Calculated properties

Within r²SCAN, Ag2S [P212121] (temperature: 960, phases: both) is found to have a density of the melt at 960 K, by ab initio dynamics of 6.33 g/cm³, a mean diffusion coefficient of the melt's atoms at 960 K, by ab initio dynamics of 2.3 10⁻⁵ cm²/s and a density of states at the Fermi level of the melt at 960 K, by ab initio dynamics of 0.04 per eV and atom.